Simulation summary

Calculations on TaWMo2Ge4Si4 in Imm2 with PBE yield a mean interatomic distance between tantalum and its 10 nearest neighbouring atoms of 2.707 angstrom.